Computed values

Mn5Pd4Pt [Pmmm] by r2SCAN meta-GGA -> V/N 14.7 Å³ per atom
As2Fr2Sn [Ibam] by r2SCAN+rVV10 -> V/N 40.7 Å³ per atom
Cl7CsPu2 [Cmmm] by r2SCAN+U -> V/N 33.6 Å³ per atom
As4CuNi3Sr2 [P-4m2] by r2SCAN meta-GGA -> V/N 17.5 Å³ per atom
Pb4Se5Sn [R-3m] by r2SCAN+rVV10 -> V/N 28.5 Å³ per atom
Ca2Cu3Ge2 [C2/m] by r2SCAN meta-GGA -> V/N 18.1 Å³ per atom
ordered SrZn2In0.5Al1.5 [P-4m2] by r2SCAN meta-GGA -> V/N 21.4 Å³ per atom
Al3B4CaO12 [R32] by r2SCAN meta-GGA -> V/N 9.1 Å³ per atom